Computed values

A sheet of GeSnS2Se2 was studied in GGA-PBEsol (remark: doubtful: the gap is so narrow that the bands may be inverted), where its average electron effective mass equals 0.33 m₀.

Within PBE+D3(BJ), CrO3 (Ama2) (+1.6% biaxial strain in the (010) plane) (remark: doubtful) is found to have an average electron effective mass of 6.71 m₀.

Within LDA, SSeSn (Cc) (+1.6% strain along [010], no Poisson relaxation) is found to have an average electron effective mass of 0.26 m₀.

Within PBE+U, HfO6Sr2Ti (P4/mmm) is found to have an average electron effective mass of 0.65 m₀.